Simulation summary

r2SCAN+U (on a learned potential's structures, which DFT didn't relax again where its forces were small, with any size correction from that potential's own relaxations) predicts that Magnéli phase V$_6$O$_{11}$ (ion: H, by: interstitial, charge: 0, directions: 1) has a neutral H interstitial migration barrier along the lowest-energy path of 1.165 eV.